Simulation summary

[DD-RSH-CAM] tetragonal InAlP2 (space group #115), Ta replacing Al: E_ZPL (electron capture, initial charge +1) = 1.23 eV, Franck–Condon relaxation energy on electron trapping by the +1 charge state = 0.14 eV, average phonon energy ⟨ħω⟩ for electron trapping at a defect of charge +1 = 36 meV, lower bound on the Huang–Rhys factor S for electron capture in charge state +1 = 3.9, classical barrier for electron capture by multiphonon emission at a center of charge +1 = 2.14 eV, free-to-bound emission peak (radiative electron capture, initial q = +1) = 1.09 eV
[DFT (PBEsol)] Ti,C-codoped wurtzite AlN with 8.33% of the cation sites occupied by Ti and 8.33% of the anion sites by C, stress-free, one quasi-random Al44Ti4C4N44 cell, uniform polarization reversal through the layered hexagonal structure (remark: not checked against measurements): energy barrier for polarization reversal = 141.2 meV per formula unit, end-point energy difference of the switching path (final minus initial) at fixed dopant arrangement = 7.1 meV per formula unit, half the switched polarization along c = 130.5 μC/cm2
[binary-encounter-Bethe (BEB) theory on G0W0 levels//ωB97X-D3(BJ)] gaseous Mo(PF3)5, name: pentakis(trifluorophosphine)molybdenum (remark: not checked against measurements): Maxwell-averaged electron ionisation rate coefficient ⟨σv⟩ at T_e = 2 eV = 6.2e-16 m³/s, Maxwell-averaged electron ionisation rate coefficient ⟨σv⟩ at T_e = 3 eV = 4.5e-15 m³/s, Maxwell-averaged electron ionisation rate coefficient ⟨σv⟩ at T_e = 5 eV = 3e-14 m³/s, Maxwell-averaged electron ionisation rate coefficient ⟨σv⟩ at T_e = 10 eV = 1.8e-13 m³/s
[DD-r²SCAN] c-diindium trioxide, Br replacing O, net spin 0 μB at charge +3 and 1 μB at charge +2 (remark: the host also self-traps holes; such values missed their lab check): E_opt (vertical), hole photoionization to the valence band from charge +3 = 2.84 eV